LaRhGa4SiGe (P4mm) by DFT (PBEsol) → atomic volume 18 Å3/atom
Y$_{2}$CuGa (P4/mmm), mercury replacing gallium (HgGa), 1-in-8 replacement by DFT (PBEsol) → electronic DOS in a window of about ±0.4 eV centered on the Fermi energy 0.753 states/eV per atom
LaRuPd$_{2}$Al$_{4}$ (R$\bar{3}$m), neutral antisite palladium on the aluminum sublattice (PdAl) (13-fold site), supercell size: 32 atoms, reference: pure elements by r2SCAN meta-GGA → formation energy 1.4 eV
NbV6Mo2, (001) film, about 9 Å thick (on the ordered crystal's own axes) by HSE06 hybrid DFT → electronic DOS in a window of about ±0.2 eV centered on the Fermi energy 0.943 states/eV per atom
MnPdP (P4/nmm), neutral missing palladium atom (VPd), supercell size: 24 atoms, reference: pure elements by MACE-MPA-0 (machine-learned potential) → formation energy 1.1 eV
Cs2LaBiSe4 (P2/m) by r2SCAN meta-GGA → calculated band gap 2.0 eV
Cd$_{3}$TeSe$_{2}$ (C2) by MACE-MPA-0 (machine-learned potential) → atomic volume 28 Å3/atom
MnP-type VS(010) surface, 6.3 Å slab by r2SCAN meta-GGA → average nearest-neighbor distance 2.265 Å, distance between the top and bottom atomic planes of the slab 5.269 Å, minimum distance between any two atoms 2.186 Å